r2SCAN predicts that Cs3K(SeO3)2 (P-3m1) has a Bader partial charge averaged over Cs sites of 0.86 e, a Bader partial charge averaged over K sites of 0.88 e, a Bader partial charge averaged over Se sites of 1.91 e and a Bader partial charge averaged over O sites of -1.22 e.
r2SCAN predicts that the Ca-La-Sn compound CaLa₅Sn₃ (P6₃/mcm) has a Bader partial charge averaged over Ca sites of 1.19 e, a Bader partial charge averaged over La sites of 0.96 e and a Bader partial charge averaged over Sn sites of -1.99 e.
r2SCAN gives ordered Mg₀.₆₂₅Zn₀.₃₇₅ (C2/m) a Bader partial charge averaged over Mg sites of 1.42 e and a Bader partial charge averaged over Zn sites of -2.37 e.
r2SCAN+rVV10 gives C₁₄H₁₀O₁₀ (P1̄) a Bader partial charge averaged over C sites of 0.48 e, a Bader partial charge averaged over H sites of 0.54 e and a Bader partial charge averaged over O sites of -1.21 e.
r2SCAN+rVV10 gives Rb4CdCl6 (R-3c) a Bader partial charge averaged over Rb sites of 0.86 e, a Bader partial charge averaged over Cd sites of 1.19 e and a Bader partial charge averaged over Cl sites of -0.77 e.
r2SCAN gives the yttrium scandium indium carbide Y₂ScInC (P4/mmm) a Bader partial charge averaged over Y sites of 1.61 e, a Bader partial charge averaged over Sc sites of 1.52 e, a Bader partial charge averaged over In sites of -2.35 e and a Bader partial charge averaged over C sites of -2.40 e.
r2SCAN predicts that Hf2Nb4Al3C3 (C2/c) has a Bader partial charge averaged over Hf sites of 1.56 e, a Bader partial charge averaged over Nb sites of 1.07 e, a Bader partial charge averaged over Al sites of -0.50 e and a Bader partial charge averaged over C sites of -1.95 e.
r2SCAN predicts that the W-Rh-Ir compound WRhIr₄ (Cmmm) has a Bader partial charge averaged over W sites of 1.35 e, a Bader partial charge averaged over Rh sites of -0.15 e and a Bader partial charge averaged over Ir sites of -0.30 e.
r2SCAN gives BiSnO2F (P21/m) a Bader partial charge averaged over Bi sites of 2.01 e, a Bader partial charge averaged over Sn sites of 1.36 e, a Bader partial charge averaged over O sites of -1.28 e and a Bader partial charge averaged over F sites of -0.81 e.
r2SCAN+rVV10 gives ordered TlI₀.₆Br₀.₄ (C2/m) a Bader partial charge averaged over Tl sites of 0.62 e, a Bader partial charge averaged over I sites of -0.59 e and a Bader partial charge averaged over Br sites of -0.67 e.
r2SCAN gives the Ca-Pd-Ga compound CaPdGa₂ (Cmcm) a Bader partial charge averaged over Ca sites of 1.37 e, a Bader partial charge averaged over Pd sites of -1.11 e and a Bader partial charge averaged over Ga sites of -0.13 e.
r2SCAN predicts that TbScO₃ (terbium scandate) (Pnma) has a Bader partial charge averaged over Tb sites of 2.17 e, a Bader partial charge averaged over Sc sites of 2.07 e and a Bader partial charge averaged over O sites of -1.42 e.
r2SCAN predicts that NaScSiS4 (P21/m) has a Bader partial charge averaged over Na sites of 0.89 e, a Bader partial charge averaged over Sc sites of 1.89 e, a Bader partial charge averaged over Si sites of 2.73 e and a Bader partial charge averaged over S sites of -1.38 e.
r2SCAN predicts that Zr2AuZn2 (P4/mbm) has a Bader partial charge averaged over Zr sites of 1.46 e, a Bader partial charge averaged over Au sites of -1.45 e and a Bader partial charge averaged over Zn sites of -0.74 e.
r2SCAN+rVV10 gives the cesium lanthanum bismuth selenide Cs₃La₂BiSe₆ (C2/m) a Bader partial charge averaged over Cs sites of 0.77 e, a Bader partial charge averaged over La sites of 1.86 e, a Bader partial charge averaged over Bi sites of 1.20 e and a Bader partial charge averaged over Se sites of -1.21 e.
r2SCAN predicts that the Li-Co-In compound Li₂CoIn₈ (P4/mmm) has a Bader partial charge averaged over Li sites of 0.88 e, a Bader partial charge averaged over Co sites of -0.47 e and a Bader partial charge averaged over In sites of -0.16 e.
r2SCAN+rVV10 gives C16H14N4O3S (P-1) a Bader partial charge averaged over C sites of 0.19 e, a Bader partial charge averaged over H sites of 0.11 e, a Bader partial charge averaged over O sites of -0.73 e, a Bader partial charge averaged over N sites of -0.62 e and a Bader partial charge averaged over S sites of 0.12 e.
r2SCAN predicts that alpha-cadmium uranate has a Bader partial charge averaged over Cd sites of 1.44 e, a Bader partial charge averaged over U sites of 3.00 e and a Bader partial charge averaged over O sites of -1.11 e.
r2SCAN predicts that AgInGa (F-43m) has a Bader partial charge averaged over Ag sites of -0.56 e, a Bader partial charge averaged over In sites of 0.43 e and a Bader partial charge averaged over Ga sites of 0.13 e.
r2SCAN gives TiFeGe (P-62m) a Bader partial charge averaged over Ti sites of 1.36 e, a Bader partial charge averaged over Fe sites of -0.17 e and a Bader partial charge averaged over Ge sites of -1.18 e.
r2SCAN gives AgMoSbO₆ (P3̄1c) a Bader partial charge averaged over Ag sites of 0.85 e, a Bader partial charge averaged over Mo sites of 2.83 e, a Bader partial charge averaged over Sb sites of 3.06 e and a Bader partial charge averaged over O sites of -1.12 e.
r2SCAN gives the Ag-Zn-Al compound AgZn₂Al (Pmm2) a Bader partial charge averaged over Ag sites of -0.48 e, a Bader partial charge averaged over Zn sites of -0.10 e and a Bader partial charge averaged over Al sites of 0.69 e.
r2SCAN gives Tl₃(HSeO₄)(SeO₄) (Cm) a Bader partial charge averaged over Tl sites of 0.86 e, a Bader partial charge averaged over H sites of 0.64 e, a Bader partial charge averaged over Se sites of 2.91 e and a Bader partial charge averaged over O sites of -1.13 e.
r2SCAN gives LaFe₂SiN (Cmcm) a Bader partial charge averaged over La sites of 1.68 e, a Bader partial charge averaged over Fe sites of 0.36 e, a Bader partial charge averaged over Si sites of -0.80 e and a Bader partial charge averaged over N sites of -1.59 e.